HfTa₂O₇ (hafnium tantalum oxide) [Cm, no. 8] by r2SCAN meta-GGA => shear modulus μ 69 GPa, modulus of elasticity in tension 184 GPa
Zr₂₄Sn₇PoO₆₄ [P4̄3m, no. 215] by HSE06 hybrid DFT => calculated bandgap 4.50 eV
Pb₂HfO₄ (lead hafnium oxide) [P4₂/mbc, no. 135] by the study of doping limits (r²SCAN, against HSE06's band edges) => E_pin(p-type) − E_VBM 0.21 eV, depth of the n-type pinning level below the bottom of the conduction band 0.11 eV
HfZrN2IBr [P2] by HSE06 hybrid DFT => calculated bandgap 2.94 eV
La2NiSi [Pmmn] by r2SCAN meta-GGA => mean atomic volume 24.1 Å^3/atom
Zr-Ni-Pd compound Zr₃Ni₅Pd₄ [P3̄m1, no. 164] by r2SCAN meta-GGA => bulk modulus 187 GPa
Sc₂GaSi₂ (scandium gallium silicide) [P4/mbm, no. 127] by r2SCAN meta-GGA => net magnetic moment μ 0.00 μ_B/atom
triiron carbide [P6₃22, no. 182], (101̄1) surface plane by r2SCAN meta-GGA (remark: on (10−11), next to Fe) => r2SCAN energy of N₂ fragments coadsorbed on neighboring sites 0.63 eV
ordered Mg₀.₇₅Hg₀.₂₅Te [I4̄2m, no. 121], point defect Vac_Te×, Te-rich by r²SCAN+rVV10 => ΔEf 2.61 eV
Cr₂Ti₂O₇ (chromium titanium oxide) [P1̄, no. 2] by r²SCAN+U => mass density 4.59 g/cm³, decomposition energy (negative if stable) 17 meV/atom
BiMgTaO6 [P42nm], (110) surface by band alignment in G0W0 (on r²SCAN's bands) => ionization energy (G0W0) 8.89 eV, G0W0 electron affinity 5.95 eV
BaThTa₄Si₄C₂ [P4/mmm, no. 123] by r2SCAN meta-GGA => heat of formation -0.55 eV/atom
SrCa₂N₂ (strontium calcium nitride) [C2/m, no. 12], compare: mixture by PBEsol against the same mixture relaxed again => E(compound) − E(competing-phase mixture) in PBEsol 34 meV/atom
MoN2H2 [R3m] by the RPA on parting layers (on PBEsol's orbitals, with r²SCAN+rVV10's spacing and relaxation) => E_exf (RPA) 27.5 meV Å⁻²
LaFe₄Au₃O₁₂ (lanthanum iron gold oxide) [Im3̄, no. 204] by r²SCAN+U => maximum local magnetic moment 3.97 μ_B, volume magnetization μ0M 0.00 T, FM stabilisation energy against the most favourable competing order -191 meV per magnetic atom
V₂AsTe₃I [P3m1, no. 156], (0001) surface plane by r²SCAN+D4 => surface energy 0.11 J/m2
Ba2Fe2GeO7 [Cc] by r²SCAN+U => heat of formation -2.33 eV/atom
TiTa₃Si₂ (titanium tantalum silicide) [P2₁/m, no. 11], (101̄) surface plane by r2SCAN meta-GGA => vacuum work function 4.34 eV
ZrFe₄P₂ (zirconium iron phosphide) [P4₂/mnm, no. 136], (110) surface plane by RPBE => RPBE ΔE_ads(*H) -0.82 eV, ΔE_ads(CH₃) at the RPBE level -0.02 eV, RPBE adsorption energy of H relative to that of CH₃ -0.80 eV
AsTe₃ [P1, no. 1] by HSE06 hybrid DFT => calculated bandgap 0.51 eV
Ba2CdAs2 [Pmmn] by DD-RSH-CAM with spin-orbit coupling => calculated bandgap 1.02 eV
Sr3In2O5Cl2 [Cmc21] by r²SCAN+rVV10 => calculated bandgap 2.62 eV
SrEr₂Te₄ (strontium erbium telluride) [Pnma, no. 62] by r²SCAN+rVV10 => heat of formation -1.76 eV/atom
Li₄Ho₃ScTe₈ (lithium holmium scandium telluride) [R3̄m, no. 166], (0001) surface plane by r²SCAN+rVV10 (remark: 4f levels left out) => CBM depth below vacuum (semi-local functional) 3.09 eV, depth of the valence band maximum below the vacuum level in semilocal DFT 4.18 eV
ordered LiTa₀.₂₅Nb₀.₇₅O₃ [R3, no. 146] by HSE06 hybrid DFT => mean atomic volume 10.5 Å^3/atom
AlNbCl₈ (aluminum niobium chloride) [Immm, no. 71] by r²SCAN+rVV10 => bulk modulus 9 GPa
Sr₃Al₂O₅F₂ [I4/mmm, no. 139] by HSE06 hybrid DFT => net magnetic moment μ 0.00 μ_B/atom
Zn₂BeS₃ (zinc beryllium sulfide) [Cc, no. 9], (301̄) surface plane by r²SCAN+rVV10 => surface energy 0.67 J/m2
distrontium stannate [Cmce, no. 64] by r²SCANh => mean atomic volume 14.7 Å^3/atom
Ca₃SiBr₂ [I4/mmm, no. 139] by r²SCAN+rVV10 => mass density 3.06 g/cm³, cohesion energy 3.70 eV/atom, density of states at the Fermi level 0.239 per eV per atom
Ag2Hg2SiTeS4 [P21] by r2SCAN meta-GGA => mean atomic volume 24.6 Å^3/atom
Y8Bi7Te9 [Cmm2] by r²SCAN+rVV10 => bulk modulus 64 GPa